1. α-cristobalite SiO2(101) at a hydroxyl coverage of 4.9 nm⁻² (one OH per silanol Si), reaction O-TiBr3* + H2O → O-TiBr2(OH)* + HBr (co-reactant's ligand exchange; following O-H* + TiBr4 → O-TiBr3* + HBr; the grafted Ti is bonded to one O of the surface), cell area 1.63 nm²: HSE06-D3(BJ)//r²SCAN+rVV10 computed gap of the thin slab with its surface states (before the step) 4.44 eV, highest occupied level of the slab (before the step, relative to vacuum) -8.37 eV, lowest unoccupied level of the slab (before the step, relative to vacuum) -3.92 eV, computed gap of the thin slab with its surface states (at the transition state) 3.35 eV, computed gap of the thin slab with its surface states (after the step, with any gaseous product gone) 4.90 eV, highest occupied level of the slab (after the step, with any gaseous product gone, relative to vacuum) -8.45 eV
2. Ge(111) with a single hydrogen atom chemisorbed on each first-layer germanium atom, etch step (*Ge)SiBr3 + H2O(g) → *GeH + SiBr3(OH)(g) (H2O breaking the last Si-Ge back bond), cell area 1.25 nm²: r²SCAN+rVV10 (remark: its k-points omit Γ, so the gap may be too wide) computed gap of the thin slab with its surface states (before the step) 1.49 eV, computed gap of the thin slab with its surface states (at the transition state) 1.44 eV, computed gap of the thin slab with its surface states (after the step, with any gaseous product gone) 1.49 eV
3. amorphous Si3N4 surface with 4.3 F/nm² and 4.3 NH/nm², etch step (*N)3SiF + CF4(g) → (*N)2SiF2 + *N(CF3) (CF4 breaking the Si-N back bond), at the Si atom initially bonded to one F (1.58 Å) and three N (1.73, 1.77, 1.80 Å), 1.73 Å bond cleaved, 1.16 nm² surface cell: HSE06-D3(BJ)//r²SCAN+rVV10 (remark: a structure isn't fully relaxed; its electronic state is in doubt; one patch of a glass that a learned potential made; one site of one small amorphous model; the surface is metastable, as it has a lower form) computed gap of the thin slab with its surface states (at the transition state) 1.13 eV
4. (2×1)-reconstructed Si0.5Ge0.5(100) surface with each dimer atom terminated by one hydrogen atom, etch step F2(g) → 2 F (together on its neighbour Si), with the surface's Si-Si and Si-Ge parted, and Si-Ge formed (the first reaction of F2 near the Si-Si back bond of (*Ge)(*GeH)(*Si)SiH), near the site: one Si that starts bonded to Si at 2.36, Si at 2.36, Si at 2.39 and Ge at 2.41 Å, 1.22 nm² cell: r²SCAN+rVV10 (remark: its k-points omit Γ, so the gap may be too wide; one random arrangement of the alloy) computed gap of the thin slab with its surface states (before the step) 1.68 eV, computed gap of the thin slab with its surface states (with the products adsorbed) 1.62 eV
5. 4H-SiC(0001), with one H on each top Si atom, etch step (*C)3Si• + ClF3(g) → (*C)3SiF + ClF2(g) (the dangling bond taking F from ClF3), 0.98 nm² cell: HSE06-D3(BJ)//r²SCAN+rVV10 (remark: a structure isn't fully relaxed; on the hexagonally stacked one of this polytype's two terraces) computed gap of the thin slab with its surface states (after the step, with any gaseous product gone) 3.42 eV, highest occupied level of the slab (after the step, with any gaseous product gone, relative to vacuum) -6.71 eV, lowest unoccupied level of the slab (after the step, with any gaseous product gone, relative to vacuum) -3.29 eV
6. AlN (000-1) surface, H-covered, neutral Sb atom on N's site, H on 75% of the outermost-layer atoms, 1.00 nm² cell: HSE06-D3(BJ)//r²SCAN+rVV10 (remark: includes a rearrangement of the surface; its k-points omit Γ, so the gap may be too wide) computed gap of the thin slab with its surface states (with Sb in the third atomic layer) 2.75 eV, highest occupied level of the slab (with Sb in the third atomic layer, relative to vacuum) -3.61 eV, lowest unoccupied level of the slab (with Sb in the third atomic layer, relative to vacuum) -0.86 eV, computed gap of the thin slab with its surface states (with Sb in the fifth atomic layer) 2.34 eV, highest occupied level of the slab (with Sb in the fifth atomic layer, relative to vacuum) -2.98 eV, lowest unoccupied level of the slab (with Sb in the fifth atomic layer, relative to vacuum) -0.64 eV
7. Si(111) with a single hydrogen atom chemisorbed on each first-layer silicon atom, etch step (*Si)GeI3 + H2O(g) → *SiH + GeI3(OH)(g) (H2O breaking the last Ge-Si back bond), cell area 1.15 nm²: r²SCAN+rVV10 (remark: a structure isn't fully relaxed; its k-points omit Γ, so the gap may be too wide) computed gap of the thin slab with its surface states (at the transition state) 0.29 eV
8. hydroxylated monoclinic HfO2 (-111) with terminal and bridging OH densities of 2.3 and 2.3 nm⁻² respectively, reaction O-H* + O-AlMe2* → (O)2AlMe* + CH4 (later ligand exchange; following O-H* + AlMe3 → O-AlMe2* + CH4; the grafted Al is bonded to one O and one OH of the surface), cell area 1.31 nm²: r²SCAN+rVV10 computed gap of the thin slab with its surface states (before the step) 4.37 eV, computed gap of the thin slab with its surface states (at the transition state) 4.41 eV, computed gap of the thin slab with its surface states (after the step, with any gaseous product gone) 4.42 eV